Simulation summary

crystal & symmetry & theory & result \\
\hline
Ta2PdS5 & Cmcm & r²SCAN+rVV10 & absorptive part of the interband relative permittivity at 0.5 eV 3.4; absorptive part of the interband relative permittivity at 0.75 eV 3.0; absorptive part of the interband relative permittivity at 1 eV 4.2; absorptive part of the interband relative permittivity at 1.25 eV 6.6; absorptive part of the interband relative permittivity at 1.5 eV 12; absorptive part of the interband relative permittivity at 2 eV 7.2 \\
Sn$_{9}$In$_{2}$Sr$_{3}$ & Immm & r2SCAN & DOS at E$_{F}$ with SOC 0.44 per eV per atom \\
Ge2IF3 & C2221 & HSE06 & computed band-gap energy 3.79 eV \\
InZn$_{4}$Sr$_{2}$Si$_{3}$ & P$\bar{4}$m2 & r2SCAN & absorptive part of the interband relative permittivity at 0.5 eV 18; absorptive part of the interband relative permittivity at 0.75 eV 16; absorptive part of the interband relative permittivity at 1 eV 15; absorptive part of the interband relative permittivity at 1.25 eV 14; absorptive part of the interband relative permittivity at 1.5 eV 13; absorptive part of the interband relative permittivity at 2 eV 19 \\
Pd$_{3}$NiBa$_{2}$Sb$_{4}$ & P$\bar{4}$m2 & r2SCAN & density of states at the Fermi level 0.54 per eV per atom \\
PdCa$_{6}$Ge$_{2}$ & P$\bar{6}$2m & r2SCAN & Ca–Ge nearest-neighbor distance 3.00 Å; Ca–Pd nearest-neighbor distance 3.06 Å \\
AlMnCa$_{2}$O$_{6}$ & P2$_{1}$/c & r²SCAN+U & bulk modulus K 187 GPa \\
CsGdAuTe3 & Cmcm & r²SCAN+rVV10 & magnetic moment per atom 0.00 μ_B/atom \\
PdY$_{8}$Te$_{4}$Se$_{3}$ & R$\bar{3}$m & r²SCAN+rVV10 & average Bader volume per Y atom 16.6 Å³; average Bader volume per Pd atom 35.4 Å³; average Bader volume per Te atom 40.0 Å³; average Bader volume per Se atom 32.5 Å³ \\
RhPbCsCl$_{6}$ & P312 & r²SCAN + SOC & band gap E$_{g}$ including spin-orbit coupling (r2SCAN) 1.83 eV \\
Na2Ba4Tc2O11 & Amm2 & r2SCAN & volume per atom 15.3 Å³/atom \\
InGdPo$_{2}$ & R$\bar{3}$m & r²SCAN+rVV10 & valence-band separation E$_{v1}$ − E$_{v2}$ within the VBM spin channel 1.24 eV \\
YSe$_{2}$ & P2$_{1}$/c & r2SCAN & modulus of rigidity (G) 41.8 GPa; Young's modulus 106 GPa; transverse contraction ratio 0.26; volumetric mass density 5.87 g/cc; bulk modulus 74.0 GPa; universal anisotropy 0.46 \\
ZnLa$_{2}$Ge$_{6}$ & Cmce & r2SCAN & N_5d(E$_{F}$) of La in states/(eV·La atom) 0.50; N_4f(E$_{F}$) of La in states/(eV·La atom) 0.11; N_3d(E$_{F}$) of Zn in states/(eV·Zn atom) 0.014; N_4s(E$_{F}$) of Ge in states/(eV·Ge atom) 0.037; N_4p(E$_{F}$) of Ge in states/(eV·Ge atom) 0.23 \\
Ga$_{2}$AgCuSc$_{4}$ & R$\bar{3}$m & r2SCAN & average partial charge on scandium by Bader partitioning 1.48 e; average partial charge on copper by Bader partitioning -1.35 e; average partial charge on silver by Bader partitioning -1.32 e; average partial charge on gallium by Bader partitioning -1.63 e \\
BaAuSi & P213 & r2SCAN & N_5d(E$_{F}$) of Ba in states/(eV·Ba atom) 0.36; N_5d(E$_{F}$) of Au in states/(eV·Au atom) 0.093; N_3p(E$_{F}$) of Si in states/(eV·Si atom) 0.44 \\